{"formula": "GeSi3O8", "sg": "Immm", "case": "+1.5% biaxial strain in the (001) plane, other dimensions held", "xc": "PBEsol", "energy relative to the unstrained cell [meV/atom]": 8.617, "mean in-plane stress, positive in tension [GPa]": 11.41}
{"formula": "orthorhombic TiTaRuCo", "sg": "Pmmm", "case": "on the lattice of TiTaRuAl", "xc": "PBEsol", "density of states within about 0.2 eV of the Fermi level [states/eV per atom]": 1.175, "mean Fermi velocity [10⁵ m/s]": 2.896, "spin polarisation near the Fermi level [%]": -25.01, "largest spin moment on one atom [μB]": 1.322, "Drude plasma energy (mean over directions) [eV]": 5.119, "resistivity times mean free path, ρλ (mean over directions) [10⁻¹⁶ Ω m²]": 7.572}
{"formula": "cubic Na2YAuCl6", "sg": "Fm-3m", "case": "at 6 GPa", "xc": "optB88-vdW", "volume [Å³ per atom]": 26}
{"formula": "tetragonal Au2In", "sg": "I4/mmm", "xc": "PBEsol", "volume [Å³ per atom]": 19}
{"formula": "orthorhombic Nd2Mn5B4", "sg": "Pbam", "xc": "PBE", "lattice constant a [Å]": 8.865, "lattice constant b [Å]": 9.799, "lattice constant c [Å]": 3.032}
{"formula": "tetragonal CsW2P2", "sg": "I4/mmm", "xc": "PBEsol", "remark": "doubtful", "density of states within about 0.2 eV of the Fermi level [states/eV per atom]": 0.144}
{"formula": "GeSiN2O", "sg": "Cm", "case": "-2% uniaxial strain along [100]", "xc": "PBE+D3", "electron effective mass [electron masses]": 0.46}
{"formula": "Sn5C3Ge2", "sg": "Imm2", "xc": "PBE", "volume [Å³ per atom]": 21}
{"formula": "tetragonal In2GaAlSb4", "sg": "P-4m2", "xc": "SevenNet-l3i5 (machine-learned potential)", "formation energy [eV per atom]": -0.1}
{"formula": "alpha-Mg3Sb2", "case": "+1% biaxial strain in the (11-20) plane, other dimensions held", "xc": "r2SCAN", "lowest optical phonon at the zone centre (negative if imaginary) [cm⁻¹]": 75.09}
{"formula": "Ca2ZrVO6", "sg": "P4/mmm", "xc": "PET-OMat-S (machine-learned potential)", "lowest optical phonon at the zone centre (negative if imaginary) [cm⁻¹]": -190.0}
{"formula": "rhombohedral SiGe", "sg": "R-3m", "case": "-1% uniaxial strain along [11-20]", "xc": "GFN1-xTB (tight binding)", "volume [Å³ per atom]": 23}